First-principles data

The (111) surface of VPt3 (space group Pm-3m) (8.9 Å film) was studied in PET-OMat-S (machine-learned potential), where its surface energy equals 1.56 J/m². Within PET-MAD-S 1.6 (machine-learned potential), the (001) surface of MoGe2 (space group Pnma) (8.5 Å film) is found to have a surface energy of 2.52 J/m².